Computed values

ScMoN2 (#166) | r2SCAN | plasma energy 3.44 eV | Fermi-surface rms average of vF 4.67 ×10⁵ m/s | figure of merit ρ0λ 20.8 ×10⁻¹⁶ Ω m² | ωp,min 1.38 eV | maximum plasma frequency 4.10 eV | resistivity scaling figure of merit ρλ for the best axis 14.8 ×10⁻¹⁶ Ω m²
C3H3O2Br (Cmc21) | r²SCAN+rVV10 | n-type DOS effective mass 7.4 m_0 | NC (300 K) 5.1e+20 cm⁻³ | energy of the next conduction band above the lowest one 0.12 eV | valence-band hole effective mass 4.8 m_0 | hole DOS effective mass 7.4 m_0 | 300 K effective density of valence-band states NV 5e+20 cm⁻³
Bi2Cu2Al2S3Cl8 (#176) | r²SCAN+rVV10 | incompressibility 28 GPa
MnH10As4O16 (#2) | r²SCAN+U+rVV10 | Mn 3d orbital occupancy per atom 5.1 | manganese 3d band centre (filled states only, valence band top at zero) -1.91 eV | H 1s orbital occupancy per atom 0.3 | hydrogen 1s band centre (filled states only, valence band top at zero) -8.33 eV | As 4s orbital occupancy per atom 0.6 | arsenic 4s band centre (filled states only, valence band top at zero) -10.78 eV
AgF3 (Im-3) | r2SCAN | electron effective mass 0.93 m_0
BaPt2Ga2 (#129) | r2SCAN | ε″ (interband, 0.5 eV) 72 | ε″ (interband, 0.75 eV) 55 | ε″ (interband, 1 eV) 33 | ε″ (interband, 1.25 eV) 25 | ε″ (interband, 1.5 eV) 20 | ε″ (interband, 2 eV) 14
BiFeSbO6 (#149) | r²SCAN+U | site-projected magnetic moment of Bi -0.06 μB | site-projected magnetic moment of Fe 3.89 μB
Pd4Cu5B (#12) | r2SCAN | second-order elastic constant C11 237 GPa | second-order elastic constant C12 151 GPa | second-order elastic constant C13 120 GPa | second-order elastic constant C22 171 GPa | second-order elastic constant C23 160 GPa | second-order elastic constant C33 236 GPa
Rb2CeBr4F2 (#12) | r²SCAN+rVV10 | calculated VBM–CBM gap 1.22 eV
Ce4CS3 (#13) | r2SCAN | average volume per atom 23.3 Å³ per atom
Sc2Rh3Sn (P-3m1) | r2SCAN | plasma energy 3.18 eV | Fermi-surface rms average of vF 3.34 ×10⁵ m/s | figure of merit ρ0λ 17.8 ×10⁻¹⁶ Ω m² | ωp,min 3.14 eV | maximum plasma frequency 3.20 eV | resistivity scaling figure of merit ρλ for the best axis 17.6 ×10⁻¹⁶ Ω m²
C9H10O4 (#2) | r²SCAN+rVV10 shifted to the HSE06 gap | n(589 nm) at 37° from c 1.51 | refractive index for 589 nm light polarised at an angle of 33° to the b-axis 1.87 | principal refractive index at 589 nm (33° from a) 2.06
Rb3BiS3 (#198) | r²SCAN+rVV10 | Bi–S nearest-neighbor distance 2.54 angstrom | Rb–S nearest-neighbor distance 3.26 angstrom
Cu6SnO8 (#225) | r2SCAN | second-order elastic constant C11 211 GPa | second-order elastic constant C12 120 GPa | second-order elastic constant C44 38.9 GPa
Hf2Ni3AgAl2 (#156) | r2SCAN | Hf 5d orbital occupancy per atom 3.1 | EF-referenced center of mass of the occupied Hf 5d partial DOS -2.58 eV | Ni 3d orbital occupancy per atom 8.8 | EF-referenced center of mass of the occupied Ni 3d partial DOS -2.25 eV | Ag 4d orbital occupancy per atom 9.6 | EF-referenced center of mass of the occupied Ag 4d partial DOS -5.99 eV
Ca2TiTaN4 (P2/m) | r2SCAN | second-order elastic constant C11 409 GPa | second-order elastic constant C12 98.7 GPa | second-order elastic constant C13 94.0 GPa | second-order elastic constant C22 416 GPa | second-order elastic constant C23 95.6 GPa | second-order elastic constant C33 417 GPa
C16H26Co2O4P2 (#2) | r²SCAN+rVV10 | second-order elastic constant C45 -1.6 GPa | second-order elastic constant C46 -0.2 GPa | second-order elastic constant C56 0.4 GPa
CsTl2Br8 (#12) | r²SCAN+rVV10 | DOS(EF) (with SOC) 0.26 per eV per atom
Sr(NH3)2I2 (#12) | r²SCAN+rVV10 | average atomic basin volume of strontium from Bader analysis 19.9 Å^3 | average atomic basin volume of nitrogen from Bader analysis 20.4 Å^3 | average atomic basin volume of hydrogen from Bader analysis 4.5 Å^3 | average atomic basin volume of iodine from Bader analysis 59.0 Å^3
K2Ga2Sb2O7 (#164) | r2SCAN | average atomic basin volume of potassium from Bader analysis 20.2 Å^3 | average atomic basin volume of gallium from Bader analysis 9.1 Å^3 | average atomic basin volume of antimony from Bader analysis 27.2 Å^3 | average atomic basin volume of oxygen from Bader analysis 17.5 Å^3
CsK2TlBr6 (#146) | r²SCAN+rVV10 | n-type DOS effective mass 1.4 m_0 | NC (300 K) 4.1e+19 cm⁻³ | energy of the next conduction band above the lowest one 3.38 eV | valence-band hole effective mass 15 m_0 | hole DOS effective mass 22 m_0 | 300 K effective density of valence-band states NV 2.6e+21 cm⁻³
Na3Li2I3Br2 (I4/mmm) | r²SCAN shifted to the HSE06 gap + SOC | static refractive index n(0) 1.79 | optical permittivity ε_opt 3.22 | index of refraction n for 589 nm light 1.84 | long-wavelength Δn 0.010 | birefringence at a wavelength of 589 nm 0.010 | Abbe number 26
CaPO3F·2H2O (#2) | r²SCAN+rVV10 | Vzz at the Ca nucleus 1.47 ×10²¹ V/m² | Ca-site field-gradient asymmetry parameter 0.27 | Ca NQCC (absolute value) 1.45 MHz | maximum calcium nuclear quadrupole resonance (NQR) frequency 0.308 MHz | Vzz at the P nucleus 8.16 ×10²¹ V/m² | P-site field-gradient asymmetry parameter 0.15
La6PTe5 (#12) | r²SCAN+rVV10 | maximum ρλ over the transport axes 31.8 ×10⁻¹⁶ Ω m²
C14H23NOSi (P-1) | r²SCAN+rVV10 | second-order elastic constant C11 15.6 GPa | second-order elastic constant C12 4.3 GPa | second-order elastic constant C13 6.7 GPa | second-order elastic constant C22 16.5 GPa | second-order elastic constant C23 7.5 GPa | second-order elastic constant C33 15.8 GPa
Zr2AuAl2 (#127) | r2SCAN | ε″ (interband, 0.5 eV) 18 | ε″ (interband, 0.75 eV) 32 | ε″ (interband, 1 eV) 24 | ε″ (interband, 1.25 eV) 21 | ε″ (interband, 1.5 eV) 25 | ε″ (interband, 2 eV) 23
Mg2Ag3Zn2 (#12) | r2SCAN | mean net atomic charge of Mg from Bader analysis 1.56 e | mean net atomic charge of Ag from Bader analysis -0.93 e | mean net atomic charge of Zn from Bader analysis -0.17 e
K2ScNpTe4 (#10) | r²SCAN+rVV10 | net magnetization 0.00 Bohr magnetons per atom
Cu3CrTe3S (#160) | r2SCAN | Cr NQCC (absolute value) 3.95 MHz | maximum chromium nuclear quadrupole resonance (NQR) frequency 2.20 MHz | Vzz at the Te nucleus 4.90 ×10²¹ V/m² | Te-site field-gradient asymmetry parameter 0.72 | Vzz at the S nucleus -1.34 ×10²¹ V/m² | S-site field-gradient asymmetry parameter 0.05
La3TiSb5 (#193) | r²SCAN+rVV10 | plasma energy 3.10 eV | Fermi-surface rms average of vF 5.37 ×10⁵ m/s | figure of merit ρ0λ 33.2 ×10⁻¹⁶ Ω m² | ωp,min 1.99 eV | maximum plasma frequency 4.57 eV | resistivity scaling figure of merit ρλ for the best axis 18.4 ×10⁻¹⁶ Ω m²
Zr5Ge3 (#193) | r2SCAN | electronic DOS at the Fermi energy 0.42 per eV per atom
Pb4GdSb3O13 (#160) | r2SCAN | average volume per atom 14.8 Å³ per atom